Simulation summary

## zinc-blende SiGe (F-43m), Cr on Si's site, an ordered alloy, charge -1, spin 3/2, about C3v symmetry, nucleus: Ge with 4 Si at 2.40 to 2.41 Å, 6.06 Å from the atom with the most spin, mean of 6 alike
DD-PBE0 on HSE06 geometries results
remark: may be spin-contaminated
integrated spin magnetization in the atom's Voronoi volume: -0.012 electrons

## reaction AlCpI* → AlI* + (Cp)* on Al-terminated D023-ZrAl3(110)
r2SCAN+rVV10//rev-vdW-DF2 results
remark: the same calculation in rev-vdW-DF2 missed its lab check
reaction barrier measured from the adsorbed reactant: 0.37 eV

## rutile germanium(IV) oxide, iridium at the germanium position, net spin 2 μB at charge +1 and 1 μB at charge 0
DD-r2SCAN results
(+/0) donor level above the valence band: 1.93 eV
(+/0) donor level below the conduction band: 3.07 eV

## Si3H8(ads) on Si-terminated t-WSi2(112) (Cl precoverage = 8.0 nm⁻²), 1.24 nm² cell
rev-vdW-DF2 results
remark: this method missed its lab check on clean surfaces; the surface itself rearranges; the layer rearranges into a lower form than its reference; the layer has a lower arrangement that the search missed; may include a further rebuilding of the surface
surface binding energy of the adsorbate, Eb (negative if bound): -0.48 eV
E_ads − E_ads(clean surface), positive if weaker: 0.06 eV

## reaction Ir(cod)(Cp)* → Ir(Cp)* + cod* on Ir(211) precovered with 7.7 O per nm², 1.82 nm² cell, cod: 1,5-cyclooctadiene
harmonic transition-state theory on optB88-vdW//rev-vdW-DF2 results
remark: the same calculation in rev-vdW-DF2 missed its lab check on clean surfaces' barriers; may be too fast, as any rise to the separated fragments isn't counted
log10 of the forward rate constant in s⁻¹ at 200 °C: -2.8
log10 of the forward rate constant in s⁻¹ at 300 °C: 0.2
log10 of the forward rate constant in s⁻¹ at 400 °C: 2.2

## fluorinated m-HfO2(-111) with 18.3 F/nm², ligand transfer F* + SiF2Cl2 → Cl* + SiF3Cl, which hands Cl to a top Hf atom (originally bonded to 5 F and 3 O), 1.31 nm² cell
RPBE//r2SCAN+rVV10 results
remark: r2SCAN+rVV10 missed its lab check on barriers; other bonds change too; the barrier may be largely the molecule's release from another site; the product has a lower form; the starting site has a lower form; the surface is metastable, as it has a lower form
overall energy barrier, desorption included (largest energy rise from any state to any later state): 1.70 eV

## bare Cu2O(111), reaction InMe3 → InMe2* + Me* (dissociative adsorption), 1.24 nm² cell
r2SCAN+rVV10 results
remark: a more strongly bound state lies off this path; includes a rearrangement of the surface; the gas binds more strongly elsewhere, from where a barrier would be higher; the reference surface relaxed to a lower form; the surface rearranged as it relaxed
zero-point vibrational energy (ZPVE) correction to the adsorption energy prior to reaction: 0.00 eV

## amorphous Ga-Zn oxide (Ga:Zn = 1:2), O atom (neighbours Ga at 1.82 Å (which has 4 O), Zn at 1.91 Å (5 O), Zn at 1.91 Å (4 O); 3.08 Å from the defect) at an O vacancy holding two H (charge 0; as two H on metals; the missing O was bonded to 1 Ga and 3 Zn; nearest metals Zn at 2.0 Å, Ga at 2.2 Å, Zn at 2.3 Å, Zn at 2.3 Å and Ga at 3.3 Å)
r2SCAN results
remark: not checked against measurements; a learned potential made the glass; with the core hole its sign may differ
initial-state oxygen 1s core-electron binding energy minus its mean value in the film without defects: -0.28 eV
O 1s BE shift (initial state only, same atom, defective minus pristine): -0.42 eV

## the aqueous equilibrium [Co(C2H7NO)(H2O)4]³⁺ ⇌ [Co(C2H6NO)(H2O)4]²⁺ + H⁺, ligand, in any protonation state: ethanolamine
PBE0-D3(BJ)/SMD//B3LYP-D4 with no outer waters and a literature proton hydration energy results
remark: the same calculation in ωB97M-V/SMD missed its lab check; the method's mean absolute error on like measurements is 4.1 log units
ionisation constant pKa at 25 °C: -4.0

## conversion of aqueous [Y(NH2OH)(H2O)7]³⁺ into [Y(NH2O)(H2O)6]²⁺, H2O and H⁺, ligand, in any protonation state: hydroxylamine
DLPNO-CCSD(T)/CBS//B3LYP-D4 plus ωB97M-V/SMD solvation with no outer waters and a literature proton hydration energy results
remark: the same calculation in ωB97M-V/SMD missed its lab check; the method's mean absolute error on like measurements is 4.4 log units
ionisation constant pKa at 25 °C: 5.0

## O-vacancy center near the interface of a nitrided SiO2 gate dielectric on polar-oriented 4H-SiC, 2.1 Å into the amorphous SiO2 from interface 1, the Si face, (0001), of 4H-SiC against nitrided SiO2, total charge +1, reaction: Si-H-Si → Si-Si + H on a nearby anion
r2SCAN results
remark: one path at one site in one model; only H's modes are counted; not checked against measurements
zero-point energy contribution to the forward reaction barrier for hydrogen (¹H): -0.031 eV
ZPE correction to the forward barrier (D): -0.022 eV
zero-point vibrational energy correction to the reverse activation barrier, ordinary hydrogen (¹H): -0.151 eV
ΔZPE‡_rev (D): -0.107 eV
ZPE(final state) − ZPE(initial state), H isotope: 0.120 eV
ZPE correction to the reaction energy (D): 0.085 eV

## amorphous InGaZnO4 with a surface OH density of 6.9 nm⁻², C atom (bonded to 2 H, C and Zn; one of 2 alike) of intact adsorbed ZnEt2, coverage 0.43 per nm²
HSE06 ΔSCF on r2SCAN+rVV10 geometries results
remark: not checked against measurements; one small patch, and a learned potential made the glass; the surface is metastable, as it has a lower form
C 1s BE shift from C bonded to 2 H, C and Zn in gaseous ZnEt2: -1.20 eV

## amorphous gallium zinc oxide with an atomic Ga:Zn ratio of 5:1, O atom (bonded to 2 Ga and 1 Zn at 1.82 to 2.08 Å), defect-free, quenched sample 7
r2SCAN with semicore states results
remark: such values missed their lab check; a learned potential made the glass
¹⁷O quadrupolar coupling constant C_Q: 5.96 MHz

## ordered Hf0.5Zr0.5O2 (Pc, No. 7), nitrogen at the oxygen position complexed with scandium at the hafnium position, polar orthorhombic phase, Hf and Zr in alternate (001) planes, charge +2, at a 3-fold site of O, C1 symmetry, local vibrational mode: the only one
HSE06 at r2SCAN's lattice results
remark: its lab check passed, but had no case like this
harmonic frequency: 991 cm-1

## Si(100)-(2×1) slab fully H-capped at the dimers, one H per dimer atom, etch step I(g) → I (on its neighbour Si), with the surface's Si-Si (the named bond) parted, and Si-H formed (the first reaction of I• near the Si-Si dimer bond of (*Si)2(*SiH)SiI), 1.18 nm² cell
r2SCAN+rVV10 results
remark: not checked against measurements; the gas has taken charge in one state, which semilocal DFT tends to put too low; without the halogen atom's spin-orbit coupling
pre-reaction adsorption energy, negative for a bound state: -0.55 eV

## Ru diffusion along the Ir(111)/Ti-terminated TiN(111) coincidence interface, matched at 16:13 surface cells, rotated by 13.9°, TiN strained by 0.8% and 0.8%
PBEsol results
remark: the same calculation in r2SCAN missed its lab check; an idealized interface; metastable, as the host can rebuild around the defect
activation energy for migration of the Ru–vacancy pair on Ir sites along [-101]: 2.93 eV
activation energy for migration of the Ru–vacancy pair on Ir sites along [1-21]: 2.93 eV

## fluorite ceric oxide, scandium at the cerium position, net spin 2 μB at charge +1 and 1 μB at charge 0
HISS results
remark: the same atoms are lower as another defect; such values missed their lab check
vertical PL energy, conduction band electron captured by the defect at q = +1: 1.53 eV
vertical photoionization energy for electron emission from charge state 0: 4.11 eV
vertical emission energy for radiative hole capture at charge state 0: 0.16 eV
vertical hole photoionization energy of the defect in charge state +1: 2.74 eV

## Ge(001)-2x1:H, reaction SiHCl3(g) + H* → SiHCl2* + HCl(g) (exchange with a surface group; the two bonds swap partners) at a surface Ge atom, 2.56 nm² cell
rev-vdW-DF2//r2SCAN+rVV10 results
remark: not checked against measurements
activation energy from the adsorbed state: 1.56 eV
transition state energy with respect to the isolated reactants: 1.30 eV
Ea,rev (from adsorbed products): 1.10 eV
overall activation energy, largest rise from any state to a later one, with desorption included: 1.56 eV

## DB_Si (Si2O back-bond configuration) with added S near the HfO2/Si(001) interface, 0.5 Å into the Si from interface 1, the upper (001) face of Si against HfO2
HSE06 results
remark: one site in one model; the passivant also bonds to other atoms
net magnetic moment (spin only) in charge state -1: 0.00 Bohr magnetons
shortest interatomic distance from the S atom to a bonded neighbour, Si, charge state -1: 2.086 Å
net atomic charge on the S atom from IAO population analysis, charge state -1: -0.57 e

## amorphous phase of In-Ga-Zn-O with 1:4:1 cation stoichiometry, O atom (bonded to 1 In and 2 Ga; 3.73 Å from the defect) at interstitial H (charge +1; as a hydroxyl; nearest metals Ga at 2.4 Å, Ga at 2.6 Å, In at 2.6 Å, Zn at 2.8 Å and In at 3.3 Å)
r2SCAN results
remark: not checked against measurements; a learned potential made the glass; includes a lasting rearrangement of the glass; without the cell's charged background, about 0.2 eV higher per unit of positive charge; with the core hole its sign may differ
initial-state oxygen 1s core-electron binding energy minus its mean value in the film without defects: 0.63 eV
O 1s BE shift (initial state only, same atom, defective minus pristine): 0.47 eV

## gaseous AlMe2(NHMe), name: dimethyl(methylamido)aluminium
binary-encounter-Bethe (BEB) theory on G0W0 levels//ωB97X-D3(BJ) results
remark: not checked against measurements
total electron impact ionisation cross-section at 10 eV: 0.148 Å²
total electron impact ionisation cross-section at 12 eV: 0.788 Å²
total electron impact ionisation cross-section at 15 eV: 2.43 Å²
total electron impact ionisation cross-section at 20 eV: 6.15 Å²
total electron impact ionisation cross-section at 30 eV: 11.2 Å²
total electron impact ionisation cross-section at 50 eV: 15.0 Å²

## pristine Pt(111), C atom (in C2H5; bonded to 3 H and C) of the adsorbed product of the step ZnEt2 → ZnEt* + Et*, coverage 0.94 per nm²
r2SCAN ΔSCF on r2SCAN+rVV10 geometries results
remark: its lab check passed, but had no case like this; the program warned about the relaxation's electronic state; the product may have lower forms
C 1s binding energy (referenced to the Fermi level, calibrated to one measured line): 283.50 eV

## dipalladium silicide (P-62m, No. 189), Ta_i migration
r2SCAN results
net Bader charge of the Ta atom in the transition state: 1.40 e
m_Ta at the TS: 0 Bohr magnetons
defect relaxation volume in the saddle-point configuration: 30.5 Å^3
d_min(Ta-Si) at the TS: 2.48 Å
d_min(Ta-Pd) at the TS: 2.51 Å

## the gas-phase ligand exchange AlH(CH3)2 + Al(N(CH3)2)3 → Al(N(CH3)2)(CH3)2 + AlH(N(CH3)2)2
PBE0-D3(BJ)//ωB97X-D3(BJ) results
remark: not checked against measurements
enthalpy of reaction at 298 K: -21.0 kJ mol⁻¹